CaLaAuCu in Amm2, keeping the CaLaPdCu lattice | HSE06 hybrid DFT | calculated band gap: 0.00 eV
TiTaGe in I4/mmm | rev-vdW-DF2 | calculated band gap: 0.00 eV
Li$_{2}$AlGaI$_{8}$ in C2 | HSE06 hybrid DFT | calculated band gap: 3.81 eV
Ag2CdSiSSe3 in Cm, +2% biaxial strain in the (001) plane | TASK | calculated band gap: 1.60 eV